First-principles data

At the RPBE level, C_i–v_Sc in scandium monosilicide [#63] (in a hole beside the vacant site) (remark: not checked against measurements; probably only metastable against splitting into two defects) shows a formation energy relative to that of another arrangement of the same pair of -0.08 eV, a defect formation energy relative to the lowest-energy C site at the Sc-rich limit where a native defect becomes spontaneous of 5.49 eV, a defect formation energy relative to the lowest-energy C site at the Si-rich limit where a native defect becomes spontaneous of 0.99 eV and a ΔEf relative to the most stable C site (midpoint chemical potentials) of 2.62 eV.